DFT results

At the PBEsol+DMFT level, CGe4SnV4 (I-4m2) (in the SnSi4CGe4 lattice) shows a largest persistent d-electron local moment in the paramagnet of 2.411 μB and a maximum instantaneous local moment of a d shell of 2.846 μB.